{"compound": "NiZr3Te6", "space_group": "P-1", "method": "r²SCAN", "heat of formation [eV atom⁻¹]": -0.96}